Calculated properties

The Fe-Mg pair (Fe_Ga–Mg_Ga) in wurtzite GaN (P63mc) (charge -1, spin 5/2, about Cs symmetry, nucleus: N with 3 Ga at 1.94 Å and 1 Fe at 1.98 Å, 1.98 Å from the atom with the most spin, mean of 2 alike) was studied in HSE06 hybrid DFT, where its principal ¹⁴N hyperfine value (smallest in size) equals 3.80 MHz, its principal ¹⁴N hyperfine value (middle in size) equals 3.98 MHz, its principal ¹⁴N hyperfine value (largest in size) equals 6.88 MHz and its core-polarization part of the isotropic ¹⁴N hyperfine coupling equals -1.43 MHz. Within HSE06 hybrid DFT, Mg on B's site in BN (F-43m) (charge 0, spin 1/2, about C3v symmetry, nucleus: N with 4 B at 1.56 to 1.57 Å, 2.34 Å from the atom with the most spin, mean of 3 alike) is found to have a principal ¹⁴N hyperfine value (smallest in size) of 0.97 MHz, a principal ¹⁴N hyperfine value (middle in size) of 1.05 MHz, a principal ¹⁴N hyperfine value (largest in size) of 14.3 MHz and a core-polarization part of the isotropic ¹⁴N hyperfine coupling of -4.30 MHz. The Hf-O pair (Hf_Al–O_N) in wurtzite AlN (P63mc) (charge -1, spin 1/2, about Cs symmetry, nucleus: N with 4 Al at 1.87 to 1.94 Å, 4.12 Å from the atom with the most spin, mean of 2 alike) was studied in HSE06 hybrid DFT, where its principal ¹⁴N hyperfine value (smallest in size) equals 5.17 MHz, its principal ¹⁴N hyperfine value (middle in size) equals 5.38 MHz, its principal ¹⁴N hyperfine value (largest in size) equals 7.67 MHz and its core-polarization part of the isotropic ¹⁴N hyperfine coupling equals -0.51 MHz. N on O's site next to N on O's site in Si2N2O (Cmc21) (charge -1, spin 1/2, about Cs symmetry, nucleus: N with 2 Si at 1.70 Å, part of the defect and with the most spin) was studied in HSE06 hybrid DFT (remark: this charge is never the stable one), where its principal ¹⁴N hyperfine value (smallest in size) equals -11.4 MHz, its principal ¹⁴N hyperfine value (middle in size) equals -12.8 MHz, its principal ¹⁴N hyperfine value (largest in size) equals 102 MHz and its core-polarization part of the isotropic ¹⁴N hyperfine coupling equals -37.6 MHz.